Computed values

compound	space group	system	theory	remark	result
cubic Fe₈NiCo₃	Pm3̄m, cubic	-	GGA-PBE	-	density of states within about 0.4 eV of the Fermi level 0.814 states/eV per atom; spin polarisation near the Fermi level -58.53 %; largest spin moment on one atom 2.792 μB
tetragonal CdHgScNa	P4mm, tetragonal	(110) slab, 7.4 Å thick	revPBE	-	density of states within about 0.2 eV of the Fermi level 0.917 states/eV per atom
CsRbHfF6	P3m1	-	vdW-DF-C09	-	volume 17.2 Å³/atom
orthorhombic ordered WS₀.₅Se₁.₅	Pmn2₁, orthorhombic	neutral selenium vacancy (site 2 of 3), 24-atom supercell, referenced to the pure elements	r2SCAN+D3(BJ)	-	formation energy 3.12 eV
orthorhombic Mo₂Ti	Fmmm, orthorhombic	(010) slab, 6.9 Å thick	GGA-PBE	-	density of states within about 0.2 eV of the Fermi level 1.402 states/eV per atom
MnCoS2	P-3m1	-	GGA-PBEsol	-	lattice constant a 3.270 Å; lattice constant c 5.343 Å; density 5.972 g/cm³; mean distance to the nearest neighbour 2.294 Å; shortest distance between two atoms 2.274 Å
trigonal ordered In₀.₅Al₀.₅N	P3m1, trigonal	neutral nitrogen vacancy (next to 1 Al and 3 In), 36-atom supercell, referenced to the pure elements	GGA-PBE	-	formation energy 1.68 eV
tetragonal BiPd₄Li₂AsO₈	P4mm, tetragonal	-	SevenNet-0 (machine-learned potential)	-	shear modulus (Hill average) 20.22 GPa; Young's modulus (Hill average) 54.14 GPa; highest zone-centre vibration of the computed cell 522.5 cm⁻¹; energy of mixing from LiPd2BiO4 and LiPd2AsO4 in the P4/nmm structure -4.732 meV/atom; Poisson's ratio (Hill average) 0.339; longitudinal speed of sound in a polycrystal 3.529 km/s
BAs	-	Ge substituting for B in a sheet, 1 in 16	HSEsol	-	net spin moment of the cell 1 μB; largest spin moment on one atom 0.130 μB
orthorhombic ordered Zn₀.₂₅Cd₀.₇₅S₀.₂₅Se₀.₂₅Te₀.₅	Pmm2, orthorhombic	-	r2SCAN+rVV10	doubtful: it includes the strain energy of another functional's geometry	energy of mixing from Cd4SSeTe2 and Zn4SSeTe2 in the Pmm2 structure 7.494 meV/atom
monoclinic Sn₈Cu₅Au₃	P2/m, monoclinic	-	r²SCAN	doubtful: the k-mesh, or the interpolation on it, may be too coarse	lattice constant a 5.210 Å; lattice constant b 4.186 Å; lattice constant c 14.79 Å; β of the conventional cell 90.38 °
triclinic Al₇P₃SbAs₃	P1, triclinic	-	PET-OMat-S (machine-learned potential)	-	volume 23.1 Å³/atom